Calculated properties

Calculations on Ge substituting for Si at an undissociated screw dislocation in Si (Fd-3m, no. 227) (Burgers vector 1/2⟨110⟩, line along ⟨110⟩, core structure: glide set, reconstructed with a double period, one defect per 15.4 Å of line) with HSE06 on r2SCAN geometries (remark: the same calculation in r2SCAN missed its lab check) yield a segregation energy to the dislocation with EF at VBM + 0.22 eV, sign chosen so that positive means attraction of 0.06 eV and a segregation energy to the dislocation with EF at VBM + 0.95 eV, sign chosen so that positive means attraction of 0.06 eV.
Calculations on the reaction AlMe* → Al* + Me* (further dissociation; following AlMe3 → AlMe2* + Me* and then AlMe2* → AlMe* + Me*; the grafted Al is bonded to four W of the surface) on unpassivated W(110) surface (surface cell area 1.13 nm²) with rev-vdW-DF2//r2SCAN+rVV10 (remark: not checked against measurements) yield a forward activation energy of 0.72 eV and a backward reaction barrier of 0.14 eV.
Calculations on SiBrI2* → SiBrI* + I* on the Si-terminated Mo5Si3(110) surface with rev-vdW-DF2 (remark: the saddle is mainly another motion than the bond's breaking; further bonds break past the saddle) yield a dTS(Si-I), breaking bond of 2.99 Å, a magnitude of the TS imaginary frequency with the slab atoms held fixed of 101 cm^-1, a q_Bader(ads) at the TS of -0.66 e and an E_ZPE(TS) − E_ZPE(IS) of -0.01 eV.
With PBEsol on r2SCAN geometries, we obtain for Mn_Al in NbAl3 (I4/mmm, no. 139) (lowest-energy inequivalent site, rich limits bounded by the elemental phases or spontaneous vacancy formation, competing compounds not considered) (remark: not checked against measurements) a solution energy of Mn under Nb-rich conditions, relative to bulk Mn of 0.62 eV and a solution energy of Mn under Al-rich conditions, relative to bulk Mn of 1.19 eV.
With harmonic transition-state theory on r2SCAN+rVV10//rev-vdW-DF2, we obtain for the elementary step SiH3Cl* → SiH2Cl* + H* on NbSi2(10-12) (Si termination) with CH3O pre-adsorbed at 7.8 per nm² (1.53 nm² surface supercell) (remark: the same calculation in rev-vdW-DF2 missed its lab check on clean surfaces' barriers; the surface itself rearranges; the layer rearranges into a higher form than its reference, and a lower one may exist; the barrier may be far too high, as the top wasn't joined to the reactant; no saddle, as the path falls straight to the products) a log10 of the reverse rate constant in s⁻¹ at 300 °C, per site at unit coverages of 4.7 and a common logarithm of the reaction probability per surface collision from the gas phase at 300 °C, layer blocking not included of -10.1.
Calculations on Ag3Sn (Pmmn) (D0a structure, axes b < c < a, in shear on (001) along [010], other stresses relaxed) with RPBE (remark: not checked against measurements) yield an engineering shear strain γm corresponding to the stress maximum of 11.5 %.
Calculations on CH adsorbed on Al/Sc-terminated Al3Sc(111) precovered with 12.1 N per nm² (1.16 nm² cell) with r2SCAN+rVV10//rev-vdW-DF2 (remark: the same calculation in rev-vdW-DF2 missed its lab check on clean surfaces; the surface itself rearranges; the layer rearranges into a higher form than its reference, and a lower one may exist; the layer has a lower arrangement that the search missed; may include a further rebuilding of the surface) yield an E_f (vs. CH4(g), H2(g)) of 0.21 eV and an adsorption energy relative to that on the clean surface (positive = destabilized) of -1.11 eV.
With r2SCAN, we obtain for an ordered alloy with Si on 1 of 8 P sites in InP (F-43m) (neutral In8P7Si cell of symmetry F-43m, in shear on (111) along [11-2], other stresses relaxed) a volumetric strain at a shear strain of 1.4% of 0.0 %, a volumetric strain at a shear strain of 3.5% of 0.0 %, a volumetric strain at a shear strain of 7% of -0.2 %, a volumetric strain at a shear strain of 10.5% of -0.4 %, a volumetric strain at a shear strain of 14% of -0.7 % and a volumetric strain at a shear strain of 17.5% of -1.0 %.
Calculations on AlP (F-43m) with 6.25% of the P atoms replaced by O (1.5×10²¹ cm⁻³) (ordered doping, neutral 3m-symmetry centers, lattice parameters constrained to undoped r2SCAN values, excluding spin-orbit coupling) with TASK on r2SCAN geometries (remark: not checked against measurements) yield a theoretical ⟨E⟩ − Ev of the majority-spin impurity band in the bandgap of 1.61 eV, a theoretical lower edge of the majority-spin in-gap impurity band relative to the VBM of 1.31 eV, a theoretical majority-spin in-gap impurity band maximum above the valence band edge of 1.69 eV, a proportion of majority-spin in-gap impurity band states occupied by electrons of 100 %, an O site-projected character of the majority-spin impurity band (IB) within the bandgap of 14 % and a weight of the majority-spin in-gap impurity band on the neighbors of O of 36 %.
With r2SCAN, we obtain for C on O's site next to Sn on Hf's site in monoclinic HfO2 (P21/c) (charge +2, on the O site with 3 Hf at 2.04 to 2.14 Å, atom: C with 3 O at 1.40 to 1.45 Å, 1 Sn at 2.09 Å and 1 Hf at 2.72 Å, part of the defect) a ground-state Bader charge of C of 1.20 e.
With RPBE//r2SCAN+rVV10, we obtain for the reaction WCl4* → WCl3* + Cl* (further dissociation; following WCl5 → WCl4* + Cl*; the grafted W is bonded to seven Cu of the surface) on unpassivated Cu(111) surface (surface cell area 0.88 nm²) (remark: not checked against measurements) a forward activation energy of 0.13 eV and a backward reaction barrier of 0.13 eV.
Calculations on Mn_Ta in Ta2AlC (P63/mmc, no. 194) with optB86b-vdW on r2SCAN geometries (remark: not checked against measurements) yield a Mn impurity formation energy, referenced to bulk Mn and bulk Ta of 1.42 eV.
Calculations on the band of the antisymmetric Si-H stretch of SiH2 bonded to Cl and O (one mode per cell) at the reacting site after the step O-SiMe3* + SiH2Cl2 → O-SiH2Cl* + SiMe3Cl (earlier: SiMe3(NMe2) binds at O-H and loses NMe2 as HNMe2) on α-cristobalite SiO2(101) with 4.9 single silanols per nm² (1.6 nm² cell) with PBEsol (remark: such values missed their lab check in r2SCAN+rVV10; the product may have lower forms) yield a harmonic vibrational frequency of 2199 cm^-1.
With PBEsol at r2SCAN's lattice, we obtain for the As_B–H_i pair in zinc-blende BAs (q = -1, C3v) a H–As bond length at the defect (64-site supercell, single k-point) of 1.632 Å.
Calculations on InP (F-43m) with Tl on 6.25% of the In sites (1.2×10²¹ cm⁻³) (periodic array of neutral dopants, at the undoped r2SCAN+rVV10 lattice, no spin-orbit coupling) with LAK on r2SCAN geometries (remark: not checked against measurements) yield an electron–dopant coupling strength (RMS matrix element × cell volume, Δk = 1.07 Å⁻¹, 0.81 eV from the CB edge) of 75 eV Å³.
Calculations on HCOOH* → HCO* + OH* on CH3/Ru(0001) (CH3 precoverage = 5.9 nm⁻²) (1.02 nm² surface supercell) with harmonic transition-state theory on rev-vdW-DF2 (remark: this method missed its lab check on clean surfaces' barriers) yield a decadic logarithm of the forward rate coefficient in s⁻¹ at 200 °C of 9.4, a decadic logarithm of the forward rate coefficient in s⁻¹ at 300 °C of 9.9 and a decadic logarithm of the forward rate coefficient in s⁻¹ at 400 °C of 10.3.
Calculations on the reaction OH* + EtOH → OEt* + H2O (surface group's replacement) on hydroxylated wurtzite ZnO(0001), with 5.6 bridging OH per nm² (1.08 nm² cell) with r2SCAN+rVV10 (remark: the polar slab has an unscreened field; the product isn't quite the equation's) yield a ZPE contribution to the overall reaction energy, with reactants and products both at infinite separation of -0.08 eV.
Calculations on the Ca_Ga–Fe_Ga pair in GaN (charge +1, spin 5/2, about Cs symmetry, nucleus: Ga with 4 N at 1.91 to 1.96 Å, 3.23 Å from the atom with the most spin, mean of 2 alike) with PBEsol on HSE06 geometries (remark: the ground state is unsure; not a gapped ground state in this method; the isotropic part lacks core polarization) yield an A_iso(⁶⁹Ga) of 12.7 MHz and an anisotropic part (A∥ − a_iso)/2 of the ⁶⁹Ga hyperfine interaction of 2.25 MHz.
With r2SCAN+rVV10//rev-vdW-DF2, we obtain for atomic F adsorbed on Al/Cu-terminated θ-CuAl2(101) (remark: the same calculation in rev-vdW-DF2 missed its lab check) an E_ads (negative if bound) of -5.37 eV and an E_f (vs. HF(g), H2(g)) of -1.70 eV.
With r2SCAN+rVV10, we obtain for (Ca, Ge) co-doped layered hexagonal AlN with 4.17% Ca and 4.17% Ge on the cation sites, layers held flat (stress-free, Al44Ca2Ge2N48 SQS supercell, one configuration) (remark: not checked against measurements) an a-axis lattice constant of 3.318 Å and a cell parameter c of 4.186 Å.
With r2SCAN+rVV10 with spin–orbit coupling, we obtain for silver adatom on a single layer of InSe in vacuum, with no substrate (remark: such values missed their lab check) a (+/0) charge transition level above the VBM of 1.51 eV, a (+/0) charge transition level below the CBM of 0.54 eV, a (+1/0) transition level referenced to vacuum of -4.73 eV, a (0/-) charge transition level above the VBM of 2.11 eV, a (0/-) charge transition level below the CBM of -0.06 eV and a (0/-1) transition level referenced to vacuum of -4.13 eV.
With r2SCAN+rVV10 on r2SCAN geometries, we obtain for an interstitial Ge in 42% H a-SiC:H (in the 0 charge state, mean over the most stable site of each cell) (remark: not checked against measurements; the glass is a bond-switching model) a formation energy in the Ge-rich limit (bulk Ge reference) of 0.92 eV and a solution energy with a gas-phase Ge atom as reference of -3.14 eV.
Calculations on a Ge dangling bond with mixed back-bonding (two Si, one Ge) near SiO2-covered relaxed Si0.25Ge0.75(001) (0.9 Å into the Si0.25Ge0.75 from interface 1, total charge 0, reaction: Ge-H + H2O → Ge-OH + H2) with RPBE (remark: one path at one site in one model; an end point may not be fully relaxed; the products have a lower arrangement; not checked against measurements) yield an activation energy for the reverse reaction, Ea,r of 0.74 eV.
Calculations on the reaction Si-O + HF → Si-F + H-O of one molecule with one Si-O bond in vitreous La2Si2O7 (for one 1.61 Å Si–O bond chosen for a low-energy transition state, attacked Si bonded to 4 O, leaving O bonded to 1 Si and 2 La at 121° and 125° to that bond) with r2SCAN+rVV10 (remark: this method missed its lab check on reaction energies; a learned potential made the glass; other bonds change too; the search is unsure in glasses with a metal; the attacked bond doesn't fully break) yield a ΔG_rxn (25 °C, each gas at 1 bar) of -0.15 eV, a ΔG_rxn (400 °C, each gas at 1 bar) of 0.42 eV and a ΔG_rxn (900 °C, each gas at 1 bar) of 1.15 eV.
With DD-RSH-CAM, we obtain for Li on In's site in InAlP2 (P-4m2) (remark: this charge state isn't settled) a nearest-neighbor Li-P distance (charge state +4) of 2.54 Å and a distance of the Li atom from the lattice site, charge +4 of 2.48 Å.
With r2SCAN+rVV10, we obtain for initially bare hexagonal La2O3(0001), after replacing 5.8 O per nm² by 2 Cl each (1.20 nm² cell) (remark: a rebuilt layer, which a real surface needn't reach; from a provisional projection) a mean chlorine–lanthanum ICOHP for added chlorine that is 4-fold coordinated by lanthanum and sits over 0.6 Å below at least one of those atoms of -1.74 eV and an average order of the Cl–La bonds as given by ICOBI for introduced chlorine (coordinated by 4 La, at least one exceeding its height by more than 0.6 Å) of 0.26.
Calculations on an ordered monolayer of the thiol C2H6S (R-SH → RS* + ½ H2, R = ethyl) on clean Pt(111) single-crystal surface (areal density 5 nm⁻², 1-molecule supercell) with BEEF-vdW on rev-vdW-DF2 geometries (remark: not checked against measurements) yield a grafting energy per molecule from the vapour onto the ungrafted surface (favourable when negative) of -1.08 eV and a surface work function prior to functionalisation of 5.92 eV.
With rev-vdW-DF2, we obtain for the band of the rock of CH3 bonded to Si (mixed with the Si-N stretch of NH2 bonded to Si; the highest in wavenumber of 3 such; 3 modes per cell) at the reacting site after the step N-H* + SiMe3Cl → N-SiMe3* + HCl on β-phase Si3N4 (0001) surface with areal densities of 6.0 NH2/nm² and 6.0 NH/nm² (1.5 nm² supercell) (remark: not checked against measurements; the product may have lower forms) an IR intensity per cell from the dynamic dipole normal to the surface of 42 km/mol.
With HSE06, we obtain for interstitial Ni in luzonite Ga3AlAs4 (P-43m) (an ordered alloy) (remark: a lower state may be missing; this method missed its lab check on levels) a 0–0 transition energy for electron capture starting from charge state +1 of 0.93 eV, a relaxation energy for electron capture in charge state +1 of 0.18 eV, an average phonon energy for electron capture in charge state +1 of 27 meV, a lower bound on the Huang–Rhys factor S for electron capture in charge state +1 of 6.7, a classical electron capture barrier for charge state +1 of 0.80 eV and an emission peak energy for radiative electron capture in charge state +1 of 0.76 eV.
With HSE06, we obtain for the Ga_Al–H_i pair in sapphire (Al2O3) (overall spin moment 0 μB when the defect charge is +1, 1 μB when it is 0, metastable arrangement when it is +1) (remark: one charge is never the lowest (negative U); one vibration describes it poorly; such values missed their lab check) an electron–phonon coupling strength (Huang–Rhys factor) in charge state +1, from the geometry of charge state 0 of 28, an effective harmonic phonon energy of the q = +1 potential energy curve in the +1/0 configuration coordinate diagram of 161 meV and an effective harmonic phonon energy of the q = 0 potential energy curve in the +1/0 configuration coordinate diagram of 70 meV.
With PBEsol, we obtain for Cl substituting for Co at the coincidence interface of Si-terminated CoSi2(111) with Ru(0001) (one solute atom per 0.86 nm², with Ru strained 2% and 2% to fit a 7:13 surface-cell match at 5.2° rotation) (remark: not checked against measurements; an idealized interface, with no sites tried inside the Ru) a segregation energy at the most stable site, relative to a substitutional site in bulk CoSi2 (negative = favorable segregation) of -0.77 eV.
With r2SCAN, we obtain for an O atom (bonded to 3 In and 1 Ga; to 2 In and 1 Ga without the defect; 2.40 Å from the defect) at interstitial H (charge -1; as H on metal; nearest metals Ga at 1.8 Å, In at 2.0 Å, In at 2.1 Å, Ga at 3.0 Å and Ga at 3.6 Å) in amorphous oxide of In and Ga in the atomic ratio 1:2 (remark: not checked against measurements; a learned potential made the glass; usually not the lowest form at this charge; without the cell's charged background, about 0.2 eV higher per unit of positive charge; with the core hole its sign may differ) an initial-state O 1s core-level binding energy shift relative to the O average in the defect-free film of 0.38 eV and an initial-state chemical shift of the O 1s XPS binding energy from the same atom's defect-free value of 0.11 eV.